formula & symmetry & theory & net magnetic moment [μB/atom] \\
\hline
tetragonal manganese thiogallate & I4̄, tetragonal & MGGAC & 0.7 \\